{"compound": "SrLaAu2Sb2", "space_group": "P-3m1", "method": "vdW-DF-cx", "formation energy per atom [eV atom⁻¹]": -0.89}
{"compound": "WZn7", "space_group": "Fm-3m, no. 225", "method": "DFT (r2SCAN)", "room-temperature resistivity [uOhm cm]": 13.4}
{"compound": "Ca2CuN2Pd", "space_group": "Pmmm, no. 47", "method": "WC", "calculated E_gap [eV]": 0.00}
{"compound": "AlNb2Ru3", "space_group": "P4/mmm, no. 123", "method": "DFT (PBEsol)", "average DOS within approximately ±0.2 eV of the Fermi level [states/eV per atom]": 0.834, "arithmetic mean of the Voigt and Reuss shear moduli [GPa]": 85.15, "VRH-averaged elastic modulus E [GPa]": 228.8, "single-crystal elastic constant C11 [GPa]": 322.2, "single-crystal elastic constant C12 [GPa]": 206.6, "single-crystal elastic constant C13 [GPa]": 192.2}
{"compound": "BaCaOS", "space_group": "P6_3mc, no. 186", "method": "DFT (PBEsol)", "static k value": 10.1}
{"compound": "Ni2In-type CoGeMn", "system": "(10-10) plane strained biaxially by +1.6%", "method": "AM05", "calculated E_gap [eV]": 0.00}
{"compound": "Al3As2Sb", "space_group": "I-4m2, no. 119", "method": "evGW@r²SCAN", "calculated E_gap [eV]": 2.09}
{"compound": "beta-tellurium trioxide", "method": "hybrid DFT (HSE06)", "calculated minimum direct energy gap [eV]": 2.886}
{"compound": "Cd2Al2Se5", "space_group": "P-3m1", "method": "rVV10", "volume [Å^3/atom]": 25.6}
{"compound": "Ag3F7Zr", "space_group": "Cm, no. 8", "method": "MS0", "calculated minimum direct energy gap [eV]": 1.930}
{"compound": "Al3CuNbTa", "space_group": "R3m, no. 160", "system": "-2% uniaxial strain parallel to [1-100]", "method": "hybrid DFT (HSE06)", "calculated E_gap [eV]": 0.00}
{"compound": "Y3Hg2In", "space_group": "P4/mmm", "method": "DFT-LDA", "average DOS within approximately ±0.4 eV of the Fermi level [states/eV per atom]": 0.838}
{"compound": "Sc2SeTe2", "space_group": "R-3m, no. 166", "system": "+2.25% [1-100]/[11-20] shear strain", "method": "rVV10", "remark": "without LO-TO splitting", "highest Γ-point phonon frequency [cm^-1]": 251}
{"compound": "I4Na2Sr", "space_group": "C2/m, no. 12", "method": "DFT (r2SCAN)", "static k value": 6.2}
{"compound": "HMg2P", "space_group": "R-3m, no. 166", "method": "DFT (r2SCAN)", "calculated E_gap [eV]": 2.30}
{"compound": "Sr2CuAgF8", "space_group": "Fmmm", "method": "DFT (PBEsol)", "remark": "doubtful: two programs disagree under PBEsol", "magnetic moment [μB/atom]": 0.17}
{"compound": "CGe", "space_group": "C2/m, no. 12", "method": "DFT (PBEsol)", "volume [Å^3/atom]": 12.0}
{"compound": "Al4BiPSb2", "space_group": "P-4m2, no. 115", "method": "r²SCAN0", "calculated E_gap [eV]": 1.91}
{"compound": "CdIn2O6Si", "space_group": "R3, no. 146", "system": "(0001)-plane biaxial strain: +2.25%, cell clamped out of plane", "method": "DFT (r2SCAN)", "average nearest-neighbour interatomic distance [Å]": 1.939, "minimum distance from O to its nearest neighbors [Å]": 1.822, "d_max from O to its first coordination shell [Å]": 1.863}
{"compound": "chalcopyrite Ga2PAs", "space_group": "I-42d", "method": "PET-OMat-S+D3(BJ) (machine-learned potential)", "volume [Å^3/atom]": 21.5}
{"compound": "Cd5MgS4Te2", "space_group": "Cm, no. 8", "method": "DFT (PBEsol)", "volume [Å^3/atom]": 27.3}
{"compound": "RbLi2InCl6", "space_group": "R-3", "method": "DFT (r2SCAN)", "static k value": 6.5}
{"compound": "Ca4PoTe3", "space_group": "Pm-3m", "method": "DFT-LDA", "me* [m0]": 0.29}
{"compound": "Mg2Si (magnesium silicide)", "space_group": "P-62m, no. 189", "method": "HSE12", "calculated E_gap [eV]": 0.00, "experiment": "Mg2Si (antifluorite, Fm-3m): band gap = 0.78 eV"}
{"compound": "BaBi2CaZn", "space_group": "Cmc2_1, no. 36", "method": "hybrid DFT (HSE06)", "calculated minimum direct energy gap [eV]": 0.497}
{"compound": "VSn2I6", "space_group": "C2/m", "method": "hybrid DFT (HSE06)", "magnetic moment [μB/atom]": 0.33}
{"compound": "GaSiP", "space_group": "R3m", "method": "DFT (PBEsol)", "arithmetic mean of the Voigt and Reuss shear moduli [GPa]": 55.51, "VRH-averaged elastic modulus E [GPa]": 137.2, "single-crystal elastic constant C11 [GPa]": 165.9, "single-crystal elastic constant C12 [GPa]": 52.38, "single-crystal elastic constant C13 [GPa]": 36.96}
{"compound": "ordered Fe2Ga2Si0.5Ge0.5", "space_group": "C2/m, no. 12", "method": "hybrid DFT (HSE06)", "remark": "not the ground state", "volume [Å^3/atom]": 15.2}
{"compound": "Al2BInP4", "space_group": "R3m, no. 160", "system": "under 4 GPa pressure", "method": "sX-LDA", "calculated E_gap [eV]": 0.41}
{"compound": "Y2Sc2GaN5", "space_group": "Immm", "method": "PET-OMat-S (machine-learned potential)", "remark": "without LO-TO splitting", "highest Γ-point phonon frequency [cm^-1]": 626}
{"compound": "zincblende beryllium sulfide", "system": "+2% uniaxial strain parallel to [110]", "method": "HSE12s", "calculated minimum direct energy gap [eV]": 6.714}
{"compound": "SiTa", "space_group": "I4_1md, no. 109", "system": "lattice fixed to that of TaAs", "method": "hybrid DFT (HSE06)", "calculated E_gap [eV]": 0.00}